First-principles data

Compound, Space group, Theory, Result
TaNb₂W, No. 10, DFT-r2SCAN, elastic tensor component C46 11.0 GPa
Sr₂Rh₂Al, No. 71, DFT-r2SCAN, elastic tensor component C11 117 GPa; elastic tensor component C12 46.4 GPa; elastic tensor component C13 42.5 GPa; elastic tensor component C22 78.8 GPa; elastic tensor component C23 34.7 GPa; elastic tensor component C33 101 GPa